Computed values

* Sr2PbTiO6 (space group P4/mmm): DFT-r2SCAN (remark: doubtful) hole effective mass (harmonic mean over directions) 0.533 m_e